Sc2RhSi2 (P4/mbm) by DFT-r2SCAN -> nearest-neighbour spacing d(Si–Si) 2.41 Å, nearest-neighbour Rh–Si distance 2.46 Å, nearest-neighbour Sc–Si distance 2.70 Å
MoNbV₆ (No. 38) by DFT-r2SCAN -> nearest-neighbour V–Mo distance 2.59 Å, nearest-neighbour spacing d(V–V) 2.59 Å, nearest-neighbour Nb–V distance 2.60 Å
AgLaMg (No. 187) by DFT-r2SCAN -> nearest-neighbour Mg–Ag distance 2.91 Å, nearest-neighbour La–Mg distance 3.40 Å
F₆NaRb₂Tl (No. 12) by DFT-r2SCAN -> nearest-neighbour Tl–F distance 2.16 Å, nearest-neighbour Na–F distance 2.24 Å, nearest-neighbour Rb–F distance 2.93 Å
AsAuC₂Ta₄ (No. 187) by DFT-r2SCAN -> nearest-neighbour Ta–C distance 2.18 Å, nearest-neighbour Ta–As distance 2.64 Å, nearest-neighbour Ta–Au distance 2.87 Å
In₂MnO₈Pu (No. 65) by DFT-r2SCAN -> nearest-neighbour Mn–O distance 1.88 Å, nearest-neighbour Pu–O distance 2.03 Å, nearest-neighbour In–O distance 2.10 Å
AuBr₄Cs (No. 15) by r2SCAN+rVV10 -> nearest-neighbour Au–Br distance 2.44 Å, nearest-neighbour Cs–Br distance 3.63 Å
Ba₂BiNa₂Sb (No. 187) by r2SCAN+rVV10 -> nearest-neighbour Na–Bi distance 3.06 Å, nearest-neighbour Na–Sb distance 3.06 Å, nearest-neighbour Ba–Sb distance 3.74 Å